formula, space group, system, method, remark, E_surf [J/m^2]
LiUN2, I41/amd, "(001) surface, 8.3 Å film", LDA, doubtful: it includes the strain energy of another functional's geometry, 1.10
(110)-oriented VCsCl6 surface, "F-43m, cubic", 17.7 Å film, HISS, doubtful: it includes the strain energy of another functional's geometry, 0.04
(111)-oriented RhIr3 surface, "Pm-3m, cubic", 13.2 Å film, r2SCAN, -, 2.48
(101)-oriented Ga5VTi4 surface, "P4/mmm, tetragonal", 8.1 Å film, r2SCAN, doubtful, 1.88